rhombohedral Sc2AsS (R-3m) by MACE-MPA-0 (machine-learned potential) → volume 19.2 Å3/atom
rhombohedral SrThCl6 (R-3) by r²SCAN (remark: without LO-TO splitting) → highest optical phonon frequency at Γ 302 cm-1
tetragonal Ti2Ag (I4/mmm), under uniaxial strain of -1.5% in the [001] direction, other dimensions fixed by r²SCAN → lowest zone-centre optic mode frequency (negative when imaginary) 135.7 cm-1
monoclinic SrCaAg4S4 (C2/m) by SCAN → me* 0.19 m₀
InGa3P2Sb2 (Pm), -4.5% uniaxial strain along [100] by r²SCAN → a 6.501 Å, length of lattice vector b 4.162 Å, c-axis lattice parameter 7.356 Å, theoretical density 5.252 g cm⁻³, mean NN distance 2.444 Å, d_min(P–first shell) 2.361 Å
hexagonal BaAu3Ga2 (P6/mmm) by BEEF-vdW → lowest zone-centre optic mode frequency (negative when imaginary) 12.59 cm-1
alpha-BeI2 by r2SCAN+D3(BJ) (remark: without LO-TO splitting) → highest optical phonon frequency at Γ 499 cm-1
orthorhombic GaAl3Sb3As (Pmm2), (100) in-plane biaxial strain of -0.75% by PBE0-1/3 (remark: without LO-TO splitting) → highest optical phonon frequency at Γ 362 cm-1
trigonal LiMgTeI (P3m1) by r²SCAN → calculated band gap 3.45 eV
Cr4N (Cmmm), at 2.5 GPa by SCAN → D(E) averaged from about 0.2 eV below to about 0.2 eV above EF 1.093 states/eV per atom
BaAlAuGa2 (Imm2) by r2SCAN+SOC → formation enthalpy -0.59 eV/atom
rhombohedral Hf2GaZn3 (R-3m) by optB88-vdW → volume 16.7 Å3/atom
In3Ga5Se5S3 (P3m1), at 4 GPa by HISS → calculated Eg^dir 2.094 eV
monoclinic Sr4BeCdP2As2 (Pm) by MACE-MPA-0 (machine-learned potential) (remark: without LO-TO splitting) → highest optical phonon frequency at Γ 579 cm-1
tetragonal InGa2Al2P5 (I-4m2), lattice fixed to that of InGa2Al2As5 by HSE → lowest zone-centre optic mode frequency (negative when imaginary) 72.52 cm-1
CsGeTlCl6 (P312) by r2SCAN+SOC → formation enthalpy -1.19 eV/atom
trigonal Sc2Zr3N4 (P-3m1) by WC (remark: doubtful) → D(E) averaged from about 0.2 eV below to about 0.2 eV above EF 0.399 states/eV per atom
cubic Be5Cu (F-43m) by HSE → calculated band gap 0.00 eV
tetragonal AgZnAsO4 (I-4) by r2SCANh+SOC → calculated band gap 2.36 eV
monoclinic ordered Hf0.75Zr0.25Se2 (C2/m) by r²SCAN → lowest zone-centre optic mode frequency (negative when imaginary) 48.84 cm-1, direction-averaged lattice contribution to the thermal conductivity at 300 K 2.518 W/mK, κl,avg (300 K, no isotope scattering) 2.541 W/mK
CaZnSi2N4 (I-4) by GGA-PBEsol → calculated Eg^dir 3.081 eV
tetragonal Ga2AlPSb2 (I-4m2) by HSE → D(E) averaged from about 0.2 eV below to about 0.2 eV above EF 0.345 states/eV per atom
CoCuAl2 (Pmc21) by r2SCAN+rVV10 → formation enthalpy -0.27 eV/atom
BaVO2H (P4/mmm) by r²SCAN (remark: without LO-TO splitting) → highest optical phonon frequency at Γ 990 cm-1